formula; space group; functional; calculated energy gap [eV]
Ba3As2S8; P-3m1; PBEsol+D3(BJ); 0.69
hafnium niobium molybdenum boride HfNb2MoB4; C2/m; GGA-PBEsol; 0.00